Q: What does r2SCAN+rVV10 give for a top Sc atom (originally bonded to 5 F) carrying 1 dmae (the surface has 1 F fewer; dmae = 2-dimethylaminoethoxide) on fivefold site of ScF3(100) (1.62 nm^2 surface supercell) (remark: includes a rearrangement of the surface)?
A: The atoms-in-molecules (AIM) Bader charge of Sc is 2.23 e, the total ligand charge from Bader analysis is -0.56 e, the outward shift of the Sc atom is 0.19 Å, the minimum bond length of the Sc atom to the surface is 2.02 Å and the number of unbroken bonds between the Sc atom and the surface is 4.